Simulation summary

tetragonal ZrNbGe2Sb2 [P4mm], point defect v_{Zr}^{0}, 24-atom cell, from the pure elements by OFR2 (remark: doubtful: it includes the strain energy of another functional's geometry) => ΔEf 3.9 eV
cubic TiRh3 [Pm-3m], point defect Cu_{Rh}, 1 in 24 by HSE06 => D(E) averaged from about 0.4 eV below to about 0.4 eV above EF 0.545 states/eV per atom